Simulation summary

An In atom (bonded to 6 O; to 5 O without the defect; 3.51 Å from the defect) at an O vacancy (charge +2; the missing O was bonded to 2 In, 1 Ga and 1 Zn; nearest metals In at 2.0 Å, Zn at 2.1 Å, Ga at 2.3 Å, In at 2.8 Å and In at 2.8 Å) in a-InGaZnO$_{4}$ model prepared by cooling at 3 K/ps was studied in r2SCAN (remark: such values missed their lab check, which had only other elements; a learned potential made the glass; includes a lasting rearrangement of the glass), where its ¹¹⁵In nuclear quadrupole coupling constant (C_Q) equals 228 MHz and its quadrupolar asymmetry parameter η$_{Q}$ equals 0.24.